| Crystal | System | Method | Remark | Result |
|---|---|---|---|---|
| calcium and silicon co-doped GaN, hexagonal BN-like polymorph with planarity enforced, 8.33% and 8.33% of cation sites respectively | epitaxially strained to the (0001) plane of the wurtzite phase at +2% biaxial strain, single Ga$_{40}$Ca$_{4}$Si$_{4}$N$_{48}$ SQS | r²SCAN+rVV10 | - | mean atomic charge of Ga from Bader analysis 1.69 e; mean atomic charge of Ca from Bader analysis 1.40 e; mean atomic charge of Si from Bader analysis 3.12 e; mean atomic charge of N from Bader analysis -1.78 e |
| a-In–Ga–Zn–O with cation ratio In:Ga:Zn = 3:2:1 | O atom (bonded to 1 Ga and 3 Zn at 1.88 to 2.05 Å), pristine structure from quench run 8 | r²SCAN | such values missed their lab check; a learned potential made the glass | ¹⁷O NMR quadrupolar coupling parameter C_Q -2.15 MHz; EFG asymmetry parameter η 0.55 |
| HfO$_{2}$ (amorphous, surface OH: 6.7 nm⁻²) | band of the rock of CH3 bonded to Si (mixed with the antisymmetric Si-C stretch of CH3 bonded to Si; bend of OH bonded to two Hf; the 2nd highest in wavenumber of 3 such; 2 modes per cell) at the reacting site after the step O-H* + SiMe3(NMe2) → O-SiMe3* + HNMe2, 1.2 nm² per periodic cell | rev-vdW-DF2 | not checked against measurements; one small patch, and a learned potential made the glass; the product may have lower forms | infrared intensity per cell for polarization perpendicular to the surface 9.0 km/mol |
| surface reaction HfNCl$_{3}$* + H* ⟶ HfNCl$_{2}$* + HCl* on the Hf/N-terminated HfN(100) slab | - | r²SCAN+rVV10//rev-vdW-DF2 | the same calculation in rev-vdW-DF2 missed its lab check; freeing the products takes more than this barrier; a much lower path may exist; the path's real top is probably higher; only an estimate, as no saddle converged; a reactant or product has no intact minimum | barrier height from the separately adsorbed reactants 3.13 eV |